Compound; Space group; Case; Theory; Remark; Result
In4AgAu3As8; P-1; -; GGA-PBEsol; -; "density of states within about 0.4 eV of the Fermi level 0.255 states/eV per atom; energy of mixing from InAuAs2 and InAgAs2 in the C2/m structure -0.921 meV/atom"
La2Cu3CdSn4; #115; -; MS2; doubtful; density of states within about 0.4 eV of the Fermi level 0.291 states/eV per atom
La2PtAl; R3m; -; AM05; -; density of states within about 0.4 eV of the Fermi level 0.791 states/eV per atom
Hf2TiRu4Al; #47; -; OFR2; -; density of states within about 0.4 eV of the Fermi level 0.362 states/eV per atom
Hf5AgSn3; #193; substitutional Y on the Hf site (Y_Hf) (7-fold site), 1 in 20; GGA-PBEsol; -; density of states within about 0.4 eV of the Fermi level 0.692 states/eV per atom
ordered Sn0.125Si0.875; #11; -; HSE06; -; density of states within about 0.4 eV of the Fermi level 0.096 states/eV per atom
Sr3ZrAl2O9; #164; substitutional Sn on the Al site (Sn_Al), 1 in 4; r2SCAN+SOC; -; density of states within about 0.4 eV of the Fermi level 0.500 states/eV per atom
La2Au4Al3Si; #115; substitutional Pd on the Au site (Pd_Au) (site 1 of 3), 1 in 16; HISS; -; density of states within about 0.4 eV of the Fermi level 0.388 states/eV per atom